Computed values

Within HSE, the Sn_{Zn} defect in B1 ZnO (1 out of 27) is found to have a substitution energy of 3.0 eV.
Within r²SCAN, Y substituting for La (next to 4 Pd and 8 Si) in La2PdSi3 (Fmmm) (1 in 8) is found to have a density of states within about 0.4 eV of the Fermi level of 0.420 states/eV per atom.